DFT results

formula	symmetry	functional	mean distance from the Ag site to its 3 nearest neighbours [Å]
monoclinic Ag2 K1 O3 P1 S1	Cm	DFT (r2SCAN)	2.449